Calculated properties

Bi2SnTe4 [R-3m] by r²SCAN+rVV10 → density 7.30 g/cm³, energy above competing phases -4 meV/atom, cohesive energy 2.91 eV/atom [experiment: density = 7.49 g/cm³ (trigonal, calculated from lattice parameters)]
Cu3Be [P4/mmm] by r2SCAN meta-GGA → density 7.92 g/cm³, energy above competing phases 11 meV/atom, cohesive energy 3.91 eV/atom, states at Fermi level 0.27 per eV per atom
Y3Se4 [I4/mmm] by r2SCAN meta-GGA → density 5.17 g/cm³, energy above competing phases 40 meV/atom, cohesive energy 5.35 eV/atom, states at Fermi level 0.25 per eV per atom
Ca3La3Ge4 [Amm2] by r2SCAN meta-GGA → density 4.93 g/cm³, energy above competing phases 34 meV/atom, cohesive energy 4.19 eV/atom, states at Fermi level 0.39 per eV per atom
Na3AlAs2 [Ibam] by r²SCAN+rVV10 → density 2.88 g/cm³, energy above competing phases -40 meV/atom, cohesive energy 2.86 eV/atom [experiment: density = 2.8 g/cm³ (orthorhombic, calculated from lattice parameters, X-ray)]
cadmium orthovanadate (Cd3V2O8) [Pmc21] by r2SCAN meta-GGA → density 5.17 g/cm³, energy above competing phases 20 meV/atom, cohesive energy 4.71 eV/atom
MnFeSi2 [Immm] by r2SCAN meta-GGA → density 5.64 g/cm³, energy above competing phases 103 meV/atom, cohesive energy 4.54 eV/atom, states at Fermi level 0.45 per eV per atom
dipotassium triselenide (K2Se3) [Cmc21] by r²SCAN+rVV10 → density 3.51 g/cm³, energy above competing phases -40 meV/atom, cohesive energy 2.94 eV/atom [experiment: density = 3.31 g/cm³ (directly measured, not X-ray density)]
In2Te2S [Imm2] by r2SCAN meta-GGA → density 5.04 g/cm³, energy above competing phases 38 meV/atom, cohesive energy 2.98 eV/atom
Sc2InC [P63/mmc] by r2SCAN meta-GGA → density 4.85 g/cm³, energy above competing phases 4 meV/atom, cohesive energy 5.20 eV/atom, states at Fermi level 0.26 per eV per atom
Mg3Ga3N5 [P-1] by r2SCAN meta-GGA → density 4.49 g/cm³, energy above competing phases 181 meV/atom, cohesive energy 4.01 eV/atom
NaV3O7 [Pnma] by r²SCAN+U → density 3.46 g/cm³, energy above competing phases 36 meV/atom
ScInTe3 [Cmc21] by rev-vdW-DF2 → density 5.49 g/cm³, energy above competing phases 23 meV/atom
Sm2(CN2)3 [R-3c], non-spin-polarized by r²SCAN+rVV10 → density 3.67 g/cm³
SrY2F8 [C2/m] by r2SCAN meta-GGA → density 4.78 g/cm³, energy above competing phases 22 meV/atom, cohesive energy 5.96 eV/atom
GeSb2Se4 [R3m] by vdW-DF-cx → density 5.94 g/cm³, energy above competing phases 19 meV/atom
Ce2Ni3Ga5 [Ibam] by r2SCAN meta-GGA → density 7.78 g/cm³, energy above competing phases -5 meV/atom, cohesive energy 4.22 eV/atom, states at Fermi level 0.74 per eV per atom
Mn24Al5 [I-43m] by r2SCAN meta-GGA → density 6.15 g/cm³, energy above competing phases 74 meV/atom, cohesive energy 3.35 eV/atom, states at Fermi level 0.56 per eV per atom
CsPd2In9 [P6/mmm] by r²SCAN+rVV10 → density 7.41 g/cm³, energy above competing phases 26 meV/atom, cohesive energy 3.12 eV/atom, states at Fermi level 0.27 per eV per atom
2H-VTe2 [P63/mmc] by r²SCAN+rVV10 → density 6.47 g/cm³, energy above competing phases 136 meV/atom, cohesive energy 3.72 eV/atom
AcGe2 [I41/amd] by r2SCAN meta-GGA → density 7.86 g/cm³, energy above competing phases -16 meV/atom, cohesive energy 4.47 eV/atom, states at Fermi level 0.39 per eV per atom
Cd3Ta(H2PO3)8·4H2O [P1] by r²SCAN+rVV10 → density 3.20 g/cm³, energy above competing phases 87 meV/atom, cohesive energy 4.19 eV/atom
CaMgPd [Pnma] by r2SCAN meta-GGA → density 4.24 g/cm³, energy above competing phases -23 meV/atom, cohesive energy 3.24 eV/atom, states at Fermi level 0.40 per eV per atom
Li3Pd [Fm-3m] by r2SCAN meta-GGA → density 3.65 g/cm³, energy above competing phases 6 meV/atom, cohesive energy 2.47 eV/atom, states at Fermi level 0.25 per eV per atom
LiSn3Te4 [Cmmm] by r²SCAN+rVV10 → density 6.13 g/cm³, energy above competing phases 11 meV/atom, cohesive energy 3.18 eV/atom, states at Fermi level 0.43 per eV per atom
In2ZrSe3 [P21/m] by r²SCAN+rVV10 → density 5.68 g/cm³, energy above competing phases 38 meV/atom, cohesive energy 4.18 eV/atom
WNi3 [I4/mmm] by r2SCAN meta-GGA → density 12.90 g/cm³, energy above competing phases 28 meV/atom, cohesive energy 5.52 eV/atom, states at Fermi level 0.68 per eV per atom
SrRhSn4 [I4/mcm] by r²SCAN+rVV10 → density 7.00 g/cm³, energy above competing phases 71 meV/atom, cohesive energy 4.07 eV/atom, states at Fermi level 0.44 per eV per atom
skutterudite rhodium triphosphide, non-spin-polarized by r2SCAN meta-GGA → density 5.03 g/cm³, cohesive energy 4.57 eV/atom, states at Fermi level 0.052 per eV per atom [experiment: RhP3 (skutterudite, Im-3): density = 5.05 g/cm³ (298 K, X-ray density)]
ZrAsSe [C2/m] by r²SCAN+rVV10 → density 6.70 g/cm³, energy above competing phases 68 meV/atom, cohesive energy 5.15 eV/atom, states at Fermi level 0.04 per eV per atom
GdRhTe [P63mc] by r2SCAN meta-GGA → density 9.60 g/cm³, energy above competing phases 97 meV/atom, cohesive energy 5.03 eV/atom, states at Fermi level 0.15 per eV per atom
TaNbS4 [Pmmn] by r²SCAN+D4 → density 5.62 g/cm³, energy above competing phases -6 meV/atom